1. gaseous Hf(OMe)4(PH3)⁺, doublet, rearranged, cation of: tetramethoxo(phosphine)hafnium: ωB97X-D3(BJ) shortest Hf–O distance 1.903 Å, Hf–P distance 2.907 Å
2. gaseous HfO(OH)2, name: dihydroxooxohafnium: ωB97X-D3(BJ) shortest Hf–O bond length (central atom to ligand) 1.767 Å, center-to-ligand d_max(Hf–O) 1.971 Å, smallest O–Hf–O bond angle 115 °, maximum O-Hf-O angle 118 °
3. gaseous Hf(OMe)4⁻, doublet, anion of: tetramethoxohafnium: ωB97X-D3(BJ) (remark: the ion is at best metastable) shortest Hf–O bond length (central atom to ligand) 2.012 Å, center-to-ligand d_max(Hf–O) 2.032 Å, smallest O–Hf–O bond angle 90 °, maximum O-Hf-O angle 169 °
4. gaseous Hf(OMe)4(NHMe2): PBE0-D3(BJ) min. d(Hf-O) (central atom–ligand) 1.923 Å, r_max(Hf–O), central atom to ligand 1.963 Å, d(Hf-N), centre to ligand 2.428 Å, q_IAO of the central Hf 1.57 e, QTAIM atomic charge q(Hf) at the central atom 2.69 e
5. gaseous HfO(OH), name: hydroxooxohafnium: ωB97X-D3(BJ) shortest Hf–O bond length (central atom to ligand) 1.749 Å, center-to-ligand d_max(Hf–O) 1.941 Å, O–Hf–O angle 111 °
6. gaseous Hf(OMe)4(AsH3)⁺, doublet, rearranged, cation of: (arsine)tetramethoxohafnium: ωB97X-D3(BJ) shortest Hf–O distance 1.902 Å, Hf–As distance 2.976 Å